Simulation summary

compound  symmetry  theory  remark  result  measured
scandium orthoaluminate  R3c  r²SCAN  -  ε∞ (r2SCAN) 3.91  -
DyRuSi  Pnma  r²SCAN  4f moments left out  magnetic moment 0.00 μB/atom  -
NdCs₄H₂S₂  P-3m1  r²SCAN+U+rVV10  4f moments left out  magnetic moment 0.00 μB/atom  -
(100)-oriented Zn₂₄S₂₃ surface  Pm  LDA  -  surface formation energy 0.65 J m⁻²  -
Ta29AsN50  Amm2  r²SCAN  -  enthalpy of formation -1.20 eV per atom  -
Hf₈PtAs₄Te₈  R-3m  r²SCAN  -  magnetic moment 0.00 μB/atom  -
AlSi2C2N  Cmc21  r²SCAN  -  electron effective mass in the lightest direction 0.29 m₀; m*e along the heaviest axis 0.53 m₀; interband spacing to the next-higher band at the electron band edge 0.00 eV; minimum interband spacing to the next-higher band over near-edge electron states 0.00 eV; abs(Ec↑ − Ec↓) 0.00 eV; mh* along the lightest direction 0.43 m₀  -
Sr₂O₄H₂  C2/m  r²SCAN  -  theoretical density 3.64 g/cm³; decomposition energy (negative if stable) 19 meV/atom; cohesive energy 4.45 eV per atom  -
TaMgBiO₆  P4₂nm  r²SCAN+rVV10  -  theoretical density 7.86 g/cm³; decomposition energy (negative if stable) 46 meV/atom; cohesive energy 5.60 eV per atom  -
SnSi₇  I-42m  r²SCAN+rVV10  -  B0 89 GPa  -
Ni₇GdO₁₂  Im-3  r²SCAN  -  theoretical density 6.87 g/cm³; decomposition energy (negative if stable) 30 meV/atom; cohesive energy 4.92 eV per atom; density of states at the Fermi level 0.15 per eV per atom  -
tricobalt boride  I4/mcm  r²SCAN  -  theoretical density 8.43 g/cm³; decomposition energy (negative if stable) 77 meV/atom; cohesive energy 5.16 eV per atom; density of states at the Fermi level 0.72 per eV per atom  Co3B (orthorhombic, Pnma): density 8.13 g/cm³